* bare W(110), (cyclopentadienyl)tris(dimethylamido)hafnium adsorbed on a full inhibitor layer of 1,2,4-triazole (bound by triazole → C2H3N3*; 2.7 per nm²), less one molecule per cell,, 1.48 nm² cell: r2SCAN+rVV10 nearest-neighbor distance from the molecule's C to surface W 2.14 Å, height of the precursor Hf atom above the topmost heavy atom of the undisturbed layer 2.1 Å, sum of the Bader net atomic charges over the adsorbed molecule -1.00 e